Calculated properties

## Ga2O3 in the amorphous phase, H atom (neighbours Ga at 1.59 Å (which has 3 O), Ga at 2.19 Å (4 O); nearest O at 2.46 and 2.58 Å) at an O vacancy holding one H (charge 0; as H on metal; the missing O was bonded to 3 Ga; nearest metals Ga at 1.9 Å, Ga at 2.1 Å, Ga at 2.1 Å, Ga at 3.1 Å and Ga at 3.6 Å)
LAK on r²SCAN geometries results
remark: a learned potential made the glass; this form is never the stable one in HSE06
net s spin on the atom (in its PAW sphere): 0.001 electrons

## reaction Ru(C6H6)(chd)* → Ru(cyclo[CH2CHCHCHCHCH])(C6H6)* + H* on Ru(10-15), chd: 1,3-cyclohexadiene
RPBE//rev-vdW-DF2 results
remark: an adsorbate's ring lies on the surface, and has nearly left its metal; DFT didn't follow the whole path
activation barrier from the adsorbed reactant: 0.61 eV

## hafnium dioxide (#29), nitrogen substituting for oxygen paired with nitrogen substituting for oxygen, charge +4, at a 4-fold site of O, C1 symmetry, local vibrational mode: the only one, mainly a stretch of N-N
DFT-r2SCAN results
remark: its lab check passed, but had no case like this
isotope shift of the harmonic wavenumber (¹⁵N in place of ¹⁴N at both of the defect's N): -74.1 cm-1

## N on Si's site near the interface of pseudomorphic Si0.75Ge0.25 on Si(001), 3.1 Å into the Si0.75Ge0.25 from interface 1
DFT-HSE06 results
remark: one site in one model; this method missed its lab check
transition level above valence band of Si0.75Ge0.25 (+1/0): 0.10 eV
transition level above valence band of Si0.75Ge0.25 (0/-1): 0.59 eV

## atomic H adsorbed on Ir(111) precovered with 6.2 CN per nm², 1.61 nm² cell
r²SCAN+rVV10//rev-vdW-DF2 results
remark: the same calculation in rev-vdW-DF2 missed its lab check on clean surfaces; the search may have missed a lower arrangement of the layer; the clean surface's cell may differ in width
change in adsorption energy from the clean surface (positive if weaker): 0.38 eV

## polar orthorhombic (Pca21) Hf0.5Zr0.5O2 with Gd on 6.25% of the cation sites, Ti on 3.12% of the cation sites and compensating vacancies on 1.56% of the O sites, stress-free, one quasi-random Zr15Hf14Gd2TiO63 cell, single domain, axis 1 the long one and 3 along the polarization as counted from fluorite
DFT-r2SCAN results
remark: not checked against measurements; uncertain, as one strain is very soft
piezoelectric constant d31: -5.7 pm/V
piezoelectric constant d32: -2.2 pm/V
piezoelectric constant d15: -4.2 pm/V
piezoelectric constant d24: 8.9 pm/V

## orthorhombic antipolar HfO2 (space group No. 61, Pbca) containing aluminum on 9.38% and vanadium on 9.38% of its cation sites, stress-free, one quasi-random Hf26Al3V3O64 cell
DFT-PBEsol results
remark: not checked against measurements
energy relative to the polar Pca21 phase: 28.5 meV per formula unit

## bixbyite indium sesquioxide (#206), zinc substituting for indium paired with nitrogen substituting for oxygen, charge +3, spin 1/2, on the In site with 6 O at a mean 2.19 Å, about C1 symmetry, nucleus: In with 6 O at 2.11 to 2.29 Å, 3.1 Å from the atom with the most spin
PBEsol on HSE06 geometries results
quadrupole coupling eQVzz/h of ¹¹⁵In: 197 MHz
net spin on the atom (in its Voronoi cell): 0.010 electrons

## Na+Ga co-substituted ZnO in the zinc blende structure (cation site fractions: Na 16.7%, Ga 16.7%), stress-free, one quasi-random Zn32Na8Ga8O48 cell
DFT (LDA) results
remark: not checked against measurements
lattice constant a: 4.545 Å

## gaseous nPrSH, name: 1-propanethiol
binary-encounter-Bethe (BEB) theory on G0W0 levels//ωB97X-D3(BJ) results
remark: not checked against measurements
total electron-impact ionization cross section at 70 eV: 13.2 Å²
total electron-impact ionization cross section at 100 eV: 12.6 Å²
total electron-impact ionization cross section at 200 eV: 9.70 Å²
total electron-impact ionization cross section at 500 eV: 5.56 Å²
total electron-impact ionization cross section at 1000 eV: 3.33 Å²

## ordered Hf0.5Zr0.5O2 (#7), oxygen self-interstitial paired with the oxygen self-interstitial, polar orthorhombic phase, Hf and Zr in alternate (001) planes, charge 0, at a 3-fold site of O, C1 symmetry
PBEsol at r²SCAN's lattice results
remark: the structure may be metastable in r2SCAN
bond length O-O (the shortest at the defect): 1.450 Å
bond length O-O (the 2nd shortest at the defect): 1.454 Å

## cubic diamond (carbon), interstitial hydrogen atom paired with a monovacancy, net spin 1 μB at charge 0 and 2 μB at charge -1
DFT-r2SCAN results
remark: may be a broken-symmetry spin state; such values missed their lab check
emission width at 0 K (electron capture at charge 0): 0.21 eV
emission width at 0 K (hole capture at charge -1): 0.23 eV

## non-crystalline In-Zn oxide of metal composition In:Zn = 1:2, O atom (bonded to 1 In and 3 Zn; 3.70 Å from the defect) at an O vacancy holding one H (charge -1; as H on metal; the missing O was bonded to 1 In and 3 Zn; nearest metals Zn at 1.9 Å, Zn at 2.1 Å, In at 2.3 Å, Zn at 2.4 Å and Zn at 2.8 Å)
DFT-r2SCAN results
remark: such values missed their lab check; a learned potential made the glass; it may ionize in a larger cell; metals trap two of the electrons, and in HSE06 such forms are almost never as stable as charge +1
quadrupole coupling C_Q of ¹⁷O: 1.73 MHz
field-gradient asymmetry η: 0.38

## Si dangling bond (backed by three Si) with added F near the interface of SiO2 on Si0.75Ge0.25(001) strained to Si, 0.8 Å into the Si0.75Ge0.25 from interface 2
DFT-r2SCAN results
remark: one site in one model; the site was built around H, so may be tight; a lower structure may be missing; not checked against measurements
passivation reaction energy (negative if exothermic) exchanging atoms with F2 molecules (Fermi level at mid-gap of Si0.75Ge0.25): -4.80 eV
passivation reaction energy (negative if exothermic) from HF, releasing 1/2 H2 (Fermi level at mid-gap of Si0.75Ge0.25): -1.98 eV

## rhodium aluminide (#221), iron diffusing by the vacancy mechanism, on Al's site, paired with a vacancy of Al
PBEsol on r²SCAN geometries results
remark: not checked against measurements
solute-vacancy binding energy (positive if they attract): -0.04 eV

## zinc-blende InP (F-43m), O on P's site next to interstitial H, charge +1, spin 1/2, about C3v symmetry, nucleus: P with 4 In at 2.55 to 2.59 Å, 4.11 Å from the atom with the most spin, mean of 6 alike
DFT-HSE06 results
remark: this charge is never the stable one
net spin on the atom (in its Voronoi cell): 0.009 electrons
net p spin on the atom (in its PAW sphere): 0.004 electrons

## wurtzite gallium mononitride (#186), interstitial iron atom, net spin 4 μB at charge +2 and 3 μB at charge +1
DFT-HSE06 results
remark: such energies were too low in their lab check
vertical emission energy if radiative (electron capture at charge +2): 0.72 eV
vertical photoionization energy (electron release from charge +1): 2.04 eV
vertical emission energy if radiative (hole capture at charge +1): 1.17 eV
vertical photoionization energy (hole release from charge +2): 2.49 eV

## bare Rh(111) surface, band of the in-plane vibration of H bonded to three Rh (the lower in wavenumber of 2 such; one mode per cell) at the reacting site before the step NMe2* + H* → HNMe2 (earlier: HNMe2 dissociates at a bond to H), 1.0 nm² cell
r²SCAN+rVV10 results
remark: such values missed their lab check in r2SCAN+rVV10
harmonic wavenumber: 731 cm-1
harmonic wavenumber with D in place of H: 517 cm-1

## tungsten(IV) sulfide (#194), 2H polytype, in tension along [2-1-10], other stresses relaxed
HSE06 on r²SCAN+rVV10 geometries results
remark: the structure may change to another form before the highest stress; on a coarse k-mesh that may miss the band edges
band gap (at r2SCAN+rVV10's highest stress): 0.46 eV

## amorphous In-Ga-Zn-O (In:Ga:Zn = 3:2:1), O atom (bonded to 2 In and 1 Zn; 3.08 Å from the defect) at an O vacancy (charge +2; the missing O was bonded to 1 In, 1 Ga and 1 Zn; nearest metals Ga at 2.2 Å, In at 2.5 Å, Zn at 2.6 Å, In at 3.1 Å and Ga at 3.5 Å)
DFT-r2SCAN results
remark: not checked against measurements; a learned potential made the glass; without the cell's charged background, about 0.2 eV higher per unit of positive charge; with the core hole its sign may differ
initial-state O 1s binding-energy shift (relative to its element's mean in the defect-free film): 0.03 eV
initial-state O 1s binding-energy shift (relative to the same atom without the defect): 0.21 eV

## an O vacancy with 2 La in place of 2 Hf beside it near the interface of amorphous HfO2 on amorphous SiO2, 1.2 Å into the amorphous HfO2 from interface 1
HISS results
remark: one site in one model; shallow levels aren't counted; a nearby site is lower; a lower state of another sort isn't counted
stable charge with the Fermi level at the VBM of amorphous HfO2: 0.00 e
stable charge with the Fermi level at the CBM of amorphous HfO2: -2 e

## As vacancy in the interface region of Al2O3 on As-terminated GaAs(001), 3.6 Å into the GaAs from interface 1, the upper As-terminated (001) face of GaAs against Al2O3, at a site bonded to 4 Ga
DFT-r2SCAN results
remark: one site in one model; shallow levels aren't counted; includes a wider rearrangement of the stack; the defect moves or rebonds away from this site
stable charge with the Fermi level at the VBM of GaAs: 1 e
stable charge with the Fermi level at the CBM of GaAs: -3 e

## intermediate of the gas-phase ligand exchange Ni(Me-amd)2 + BH3 → NiH(Me-amd) + BH2N(C(CH3)(NCH3))(CH3), singlet, with both the old and the new bonds; Me-amd: N,N'-dimethylacetamidinate
PBE0-D3(BJ)//ωB97X-D3(BJ) results
remark: not checked against measurements; spin-contaminated
enthalpy at 298 K relative to the separated reactants: -234.7 kJ/mol

## O vacancy decorated with 2 H atoms near the amorphous La2O3/amorphous SiO2 interface, 6.0 Å into the amorphous SiO2 from interface 1
DFT-HSE06 results
remark: one site in one model; not checked against measurements
passivation reaction energy (negative if exothermic) exchanging atoms with H2 molecules (Fermi level at mid-gap of amorphous La2O3): -1.13 eV